First-principles data

Crystal & Case & Theory & Remark & Result \\
\hline
aqueous Si-C hydrolysis of low-k OSG (cluster model Si(OH)$_3$-CH$_3$) & 3 further explicit waters, in pure water, a second alternative to the lowest path found, dissociative path & DLPNO-CCSD(T)/CBS//B3LYP-D4 plus ωB97M-V/SMD solvation & this method missed its lab check & maximum Gibbs energy rise from the reactants or any minimum to a later transition state at 25 °C 220.3 kJ/mol \\
F⁻ attack in aqueous solution that breaks the Si–Si bond of SiF$_2$-Si on a (100)-type edge of a ten-atom silicon cage passivated with hydrogen & extra explicit waters: 3, etchant: 1 M, mechanism: associative & PBE0-D3(BJ)/SMD//B3LYP-D4 & this method missed its lab check & maximum Gibbs energy rise from the reactants or any minimum to a later transition state at 25 °C 51.7 kJ/mol; log10 of the Eyring rate constant per bond (s⁻¹) at 25 °C and 1 M etchant 3.7 \\
the aqueous cleavage of the Ga-N bond of Ga(OH)2(H2O)-NH2 (a cluster model of GaN) by H3PO4 & 3 further explicit waters, etchant at 1 mol/L, a path on which the metal first binds the new group & ωB97M-V/SMD//B3LYP-D4 & this method missed its lab check; the metal has fewer neighbors than in many solids, so may react far more easily than its film; the metal may hold too few waters; ωB97M-V's barriers on metals are below measured ones & maximum Gibbs energy rise from the reactants or any minimum to a later transition state at 25 °C 50.3 kJ/mol; log10 of the Eyring rate constant per bond (s⁻¹) at 25 °C and 1 M etchant 4.0 \\
In–O bond scission in InF$_2$(H$_2$O)-OIn(OH)$_2$(H$_2$O), a molecular model of In$_2$O$_3$, via acidic hydrolysis with H$_3$O⁺ in water & explicit solvation by 3 extra waters, 1 molar etchant, hydrolytic mechanism & r2SCAN-D4/SMD//B3LYP-D4 & this method missed its lab check; the metal has fewer neighbors than in many solids, so may react far more easily than its film; the metal may hold too few waters; ωB97M-V's barriers on metals are below measured ones; forms with a further bridge, which can be much lower, were left out & maximum Gibbs energy rise from the reactants or any minimum to a later transition state at 25 °C 48.0 kJ/mol; log10 of the Eyring rate constant per bond (s⁻¹) at 25 °C and 1 M etchant 4.4 \\
the aqueous cleavage of the Si-H bond of Si(SiH3)(NH2)(OH)-H (a cluster model of silicon with nitrogen) by HF & 3 further explicit waters, etchant at 1 mol/L, an alternative to the lowest path found, associative path & DLPNO-CCSD(T)/CBS//B3LYP-D4 plus ωB97M-V/SMD solvation & this method missed its lab check & maximum Gibbs energy rise from the reactants or any minimum to a later transition state at 25 °C 110.9 kJ/mol \\
aqueous cleavage of the Si-H bond of Si(SiH3)(CH3)(OH)-H (a cluster model of silicon with carbon) by OH⁻ & extra explicit waters: 3, etchant: 1 M, mechanism: associative & ωB97M-V/C-PCM//B3LYP-D4 & this method missed its lab check & maximum Gibbs energy rise from the reactants or any minimum to a later transition state at 25 °C 52.1 kJ/mol; log10 of the Eyring rate constant per bond (s⁻¹) at 25 °C and 1 M etchant 3.7 \\
the aqueous cleavage of the Ge-Si bond of GeF3-SiH3 (a cluster model of SiGe) by HF2⁻ & 3 further explicit waters, etchant at 1 mol/L, associative path & LC-ωPBE-D3(BJ)/SMD//B3LYP-D4 & this method missed its lab check; ωB97M-V's barriers for Ge and SiGe are far above those from measured etch rates & maximum Gibbs energy rise from the reactants or any minimum to a later transition state at 25 °C 144.1 kJ/mol; log10 of the Eyring rate constant per bond (s⁻¹) at 25 °C and 1 M etchant -12.5 \\
aqueous-phase Ge–O bond cleavage by H2O in the Ge(OH)$_3$-OSi(OH)$_3$ model cluster for the oxide of SiGe & pure water, 3 explicit water molecules added, associative alternative to the lowest pathway identified & PBE0-D3(BJ)/SMD//B3LYP-D4 & this method missed its lab check & maximum Gibbs energy rise from the reactants or any minimum to a later transition state at 25 °C 45.2 kJ/mol \\
aqueous oxidation of the Si-H bond of Si(SiH3)(CH3)(OH)-H (a cluster model of silicon with carbon) by peracetic acid & 3 additional explicit water molecules, 1 M etchant, stepwise oxidation & ωB97M-V/SMD//B3LYP-D4 & this method missed its lab check; a lower path may exist & maximum Gibbs energy rise from the reactants or any minimum to a later transition state at 25 °C 119.4 kJ/mol; log10 of the Eyring rate constant per bond (s⁻¹) at 25 °C and 1 M etchant -8.1; log10 k$_{Eyring}$ (second order, per bond, k in L mol⁻¹ s⁻¹, dilute limit, 25 °C) -8.1 \\
aqueous Si-N acid hydrolysis of Si(NH$_2$)$_2$(OH)-NHSiH$_3$ (SiN cluster model) with H$_3$O⁺ & no further explicit waters, etchant at 1 mol/L, associative path & DLPNO-CCSD(T)/CBS//B3LYP-D4 plus ωB97M-V/SMD solvation & this method missed its lab check; probably overstates the barrier, as another protonated group would leave first; with so few waters the separated reactants lie too high, so the etchant seems too reactive; ωB97M-V's Si-N barriers are far below those from measured etch rates & maximum Gibbs energy rise from the reactants or any minimum to a later transition state at 25 °C 128.3 kJ/mol; log10 of the Eyring rate constant per bond (s⁻¹) at 25 °C and 1 M etchant -9.7 \\
aqueous reaction in which a water molecule, assisted by HF, cleaves the Si-Cl bond of SiCl$_3$-Cl & extra explicit waters: 3, etchant: 1 M, mechanism: associative & r2SCAN-D4/SMD//B3LYP-D4 & this method missed its lab check & maximum Gibbs energy rise from the reactants or any minimum to a later transition state at 25 °C 55.9 kJ/mol; log10 of the Eyring rate constant per bond (s⁻¹) at 25 °C and 1 M etchant 3.0 \\
aqueous cleavage of the Ti-N bond of Ti(NH2)3-NHTi(NH2)3 (a cluster model of a nitrogen-rich nitride of Ti) by HF2⁻ & 3 added explicit waters, c(etchant) = 1 mol/L, via initial addition of the new group to the metal & ωB97M-V/C-PCM//B3LYP-D4 & this method missed its lab check; the metal has fewer neighbors than in many solids, so may react far more easily than its film; the metal may hold too few waters; ωB97M-V's barriers on metals are below measured ones; forms with a further bridge, which can be much lower, were left out & activation free energy at 25 °C (largest rise from the reactants or any earlier minimum, on or off the pathway) 31.8 kJ/mol; log10 of the Eyring rate constant per bond (s⁻¹) at 25 °C and 1 M etchant 7.2 \\